DFT results

DFT-r2SCAN gives Ga3NP2 (I-4m2, #119) (-3% uniaxial strain along [001]) an a-axis lattice constant of 3.686 angstrom, a length of lattice vector c of 14.80 angstrom, a density of 4.707 g/cc, an average nearest-neighbor distance ⟨dNN⟩ of 2.186 angstrom, a smallest first-neighbour distance of nitrogen of 2.071 angstrom and a maximum distance from N to its first-shell neighbors of 2.071 angstrom.